First-principles data

| formula | space group | system | functional | remark | result |
|---|---|---|---|---|---|
| NbZrBa2O6 | P4/mmm, #123 | neutral V_Ba center, 30-atom cell, μi = μi(pure element) | SevenNet-0 (machine-learned potential) | - | energy of formation 2.45 eV |
| L12 Ag3Au | - | Ga_Au center, substituted fraction x = 1/8 | PBEsol | - | substitution energy E_sub 0.04 eV |
| ilmenite-type LN | R-3, #148 | (0001) slab, slab thickness = 14.2 Å | optB88-vdW | - | valence band maximum below the vacuum level 6.99 eV |
| Pd2ThH2 | P6/mmm, #191 | - | PBEsol | - | atomic volume 13.2 Å3/atom |
| Si2SnGe | P-4m2, #115 | - | PW91 | doubtful: the gap is so narrow that the bands may be crossed or inverted | theoretical band gap 0.10 eV |
| Hg2STe | R3m, #160 | (11-20) slab, slab thickness = 6.6 Å | r²SCAN | - | conduction band minimum below the vacuum level 4.41 eV |
| Sb4Se3Te3 | C2/m, #12 | (010) slab, slab thickness = 4.1 Å | r²SCAN | - | theoretical smallest direct gap 1.646 eV |
| GaMo4S8 | F-43m, #216 | (001) slab, slab thickness = 9.7 Å | PBEsol | - | work function φ 5.02 eV |
| Zr4PbSnBa2O12 | Amm2, #38 | - | WC | doubtful | hole effective mass mh* harmonically averaged over directions 1.157 m_e |
| GaIn4P4As | Cm, #8 | (010) slab, slab thickness = 4.1 Å | PBEsol | - | conduction band minimum below the vacuum level 3.72 eV |
| SnGe2SeTe2 | P3m1, #156 | (11-20) slab, slab thickness = 6.3 Å | PET-OMAD-S (machine-learned potential) | - | γ_surf 0.47 J/m² |
| GaPt | - | (110)-cut slab, around 10 angstroms thick, outermost gallium swapped out for magnesium | PBE | - | electronic density of states near the Fermi level (within about 0.2 eV) 0.370 states/eV per atom |